HSE06 gives an Os-on-U substitution (OsU) in cubic double perovskite Ba₂O₆UZn (substituted fraction x = 1/4) a calculated highest occupied to lowest unoccupied eigenvalue gap of 1.411 eV, a net magnetic moment of the simulation cell (spin only) of 2 μ_B and a highest spin magnetic moment among all atomic sites of 1.364 μ_B. HSE06 predicts that a neutral Ga monovacancy (VGa) (site 7 of 7) in AlAs₇Ga₇Sb in R3m, no. 160 (simulation box of 48 atoms) has a calculated highest occupied to lowest unoccupied eigenvalue gap of 0.000 eV, a net magnetic moment of the simulation cell (spin only) of 1 μ_B and a highest spin magnetic moment among all atomic sites of 0.126 μ_B. HSE06 predicts that an Ag-on-Pd substitution (AgPd) in PdSiTi in Pnma, no. 62 (substituted fraction x = 1/8) has a calculated highest occupied to lowest unoccupied eigenvalue gap of 0.000 eV. HSE06 gives a Bi-on-Sr substitution (BiSr) in Ruddlesden-Popper O₄Sr₂Ti in I4/mmm, no. 139 (substituted fraction x = 1/10) a calculated highest occupied to lowest unoccupied eigenvalue gap of 0.000 eV. PBEsol gives an As-on-Sb substitution (AsSb) (site 1 of 3) in Al₂In₂PSb₃ in P1, no. 1 (substituted fraction x = 1/12) a calculated highest occupied to lowest unoccupied eigenvalue gap of 0.137 eV. r2SCAN gives a Te-on-P substitution (TeP) (site 2 of 4) in AsIn₇P₄Sb₂ in Cm, no. 8 (substituted fraction x = 1/12) a calculated highest occupied to lowest unoccupied eigenvalue gap of 0.000 eV. DD-r²SCANH predicts that a neutral As monovacancy (VAs) (site 5 of 5) in Al₃As₅Ga₄P₂ in Cm, no. 8 (simulation box of 42 atoms) has a calculated highest occupied to lowest unoccupied eigenvalue gap of 0.898 eV, a net magnetic moment of the simulation cell (spin only) of 1 μ_B and a highest spin magnetic moment among all atomic sites of 0.187 μ_B. HSE06+D3(BJ) predicts that a neutral Se-on-S antisite (SeS) (site 3 of 4) in MoS₄Se₂Te₂W₃ in P3m1, no. 156 (simulation box of 48 atoms) has a calculated highest occupied to lowest unoccupied eigenvalue gap of 0.000 eV. PBE0 gives stannite Cu₂GeSe₄Zn a calculated highest occupied to lowest unoccupied eigenvalue gap of 1.473 eV. r2SCAN gives In8P5Sb3 in Pm a calculated highest occupied to lowest unoccupied eigenvalue gap of 0.000 eV. PBEsol predicts that AsIn₄Sb₃ in I4̄2m, no. 121 has a calculated highest occupied to lowest unoccupied eigenvalue gap of 0.000 eV. WC gives cubic N₂Zn₃ a calculated highest occupied to lowest unoccupied eigenvalue gap of 0.000 eV. PBEsol gives AlPd₁₁Sn₄ in P4/mmm, no. 123 (intermediate pair configuration) a calculated highest occupied to lowest unoccupied eigenvalue gap of 0.000 eV. HSE06 predicts that Chevrel-phase Mo₃Te₄ (remark: doubtful) has a calculated highest occupied to lowest unoccupied eigenvalue gap of 0.134 eV. LDA gives a neutral Zn-on-vanadium antisite (Zn(V)) (7-fold site) in O₆V₂Zn in Amm2, no. 38 (simulation box of 36 atoms) a calculated highest occupied to lowest unoccupied eigenvalue gap of 0.000 eV. HSE06 gives a Sn-on-Ga substitution (SnGa) (site 5 of 6) in AsGa₆N₄P in P3m1, no. 156 (substituted fraction x = 1/18) a calculated highest occupied to lowest unoccupied eigenvalue gap of 0.000 eV. GFN1-xTB (tight binding) gives a neutral Ge monovacancy (VGe) (site 7 of 11) in Ge₁₁Si₅ in P3m1, no. 156 (simulation box of 48 atoms) a calculated highest occupied to lowest unoccupied eigenvalue gap of 0.000 eV. PBE0-1/3 predicts that CsCaMnCl6 in C2 has a calculated highest occupied to lowest unoccupied eigenvalue gap of 3.508 eV and a highest spin magnetic moment among all atomic sites of 3.908 μ_B. r²SCANh predicts that Ge₉Sn₇ in P3m1, no. 156 has a calculated highest occupied to lowest unoccupied eigenvalue gap of 0.057 eV. HSE06 gives a Li-on-Al substitution (LiAl) in AlCoMn₂ in F4̄3m, no. 216 (substituted fraction x = 1/8) (remark: doubtful: the moment doesn't fit the electron count, so bands are partly filled on this k-mesh) a calculated highest occupied to lowest unoccupied eigenvalue gap of 0.000 eV, a net magnetic moment of the simulation cell (spin only) of 63.75 μ_B and a highest spin magnetic moment among all atomic sites of 3.751 μ_B. PBEsol predicts that a neutral Cd monovacancy (VCd) (site 3 of 4) in Cd₄Mg₂Se₇Zn in R3m, no. 160 (simulation box of 42 atoms) has a calculated highest occupied to lowest unoccupied eigenvalue gap of 0.000 eV. HSE06 predicts that a neutral As vacancy (site 1 of 3) in GaAl5P3As3 in Pm (24-atom cell) has a calculated highest occupied to lowest unoccupied eigenvalue gap of 0.000 eV. optB88-vdW predicts that a neutral Te monovacancy (VTe) (6-fold site) in Bi₂Sb₂Se₃Te₃ in C2/m, no. 12 (simulation box of 30 atoms) has a calculated highest occupied to lowest unoccupied eigenvalue gap of 0.000 eV. SCAN predicts that an Au-on-Mo substitution (AuMo) (site 1 of 2) in β-MgMoO₄ (substituted fraction x = 1/4) has a calculated highest occupied to lowest unoccupied eigenvalue gap of 1.028 eV. HSE12s gives a neutral In monovacancy (VIn) (site 5 of 6) in As₆GaIn₆N in Cm, no. 8 (simulation box of 42 atoms) (remark: doubtful: the moment doesn't fit the electron count, so bands are partly filled on this k-mesh) a calculated highest occupied to lowest unoccupied eigenvalue gap of 0.000 eV, a net magnetic moment of the simulation cell (spin only) of 1.5 μ_B and a highest spin magnetic moment among all atomic sites of 0.131 μ_B. r²SCAN50 gives a neutral Ga self-interstitial (Gaᵢ) in Al₂Ga₃N₆Sc in R3, no. 146 (simulation box of 48 atoms) a calculated highest occupied to lowest unoccupied eigenvalue gap of 2.715 eV, a net magnetic moment of the simulation cell (spin only) of 1 μ_B and a highest spin magnetic moment among all atomic sites of 0.068 μ_B. HSE06 predicts that Hg8SeTe7 in P-42m has a calculated highest occupied to lowest unoccupied eigenvalue gap of 0.099 eV. HSE06 predicts that Bi substituting for Hf (site 2 of 2) in HfSnO4 in Pmmm (1 in 4) has a calculated highest occupied to lowest unoccupied eigenvalue gap of 0.000 eV. HSE06 predicts that a neutral Cu interstitial (Cuᵢ) in AgCr₃O₈ in P1̄, no. 2 (simulation box of 36 atoms) has a calculated highest occupied to lowest unoccupied eigenvalue gap of 1.284 eV, a net magnetic moment of the simulation cell (spin only) of 10 μ_B and a highest spin magnetic moment among all atomic sites of 2.526 μ_B. OFR2 predicts that Al3B5P5As3 in P3m1 has a calculated highest occupied to lowest unoccupied eigenvalue gap of 0.000 eV. HSE06 predicts that a Ga-on-Cu substitution (GaCu) in stannite Cu₂GeTe₄Zn (substituted fraction x = 1/8) has a calculated highest occupied to lowest unoccupied eigenvalue gap of 0.000 eV. HSE12 predicts that a neutral Hf monovacancy (VHf) (site 1 of 2) in Hf₃O₈Sn in C2/m, no. 12 (simulation box of 36 atoms) has a calculated highest occupied to lowest unoccupied eigenvalue gap of 2.578 eV, a net magnetic moment of the simulation cell (spin only) of 4 μ_B and a highest spin magnetic moment among all atomic sites of 0.876 μ_B.